Calculated properties

DyZnIn (space group P63/mmc, no. 194)
functional: r²SCAN
worst-axis ρ0λ: 26.3 ×10⁻¹⁶ Ω m²

Mn5Sb (space group Cmmm, no. 65)
functional: r²SCAN
worst-axis ρ0λ: 26.4 ×10⁻¹⁶ Ω m²
current spin polarization: 11 %

Ag3RhF7 (space group Cm, no. 8)
functional: r²SCAN
worst-axis ρ0λ: 112 ×10⁻¹⁶ Ω m²
current spin polarization: -99 %

CaIrO3 (space group R-3c, no. 167)
functional: r²SCAN
worst-axis ρ0λ: 32.0 ×10⁻¹⁶ Ω m²
current spin polarization: -100 %

Zr2IrAs (space group P21/m, no. 11)
functional: r²SCAN
worst-axis ρ0λ: 23.4 ×10⁻¹⁶ Ω m²

La2Ru3Al (space group P63/mmc, no. 194)
functional: r²SCAN
worst-axis ρ0λ: 20.8 ×10⁻¹⁶ Ω m²
current spin polarization: 10 %

SrLaAu4 (space group Immm, no. 71)
functional: r²SCAN
worst-axis ρ0λ: 20.0 ×10⁻¹⁶ Ω m²

Cu2GeTe2S (space group Imm2, no. 44)
functional: r²SCAN
worst-axis ρ0λ: 93.5 ×10⁻¹⁶ Ω m²